Simulation summary

With rigid-ion Morse (force field), we obtain for GeSi2O6 (C222) (-0.75% biaxial strain in the (001) plane) a volume of 14.8 Å³ per atom.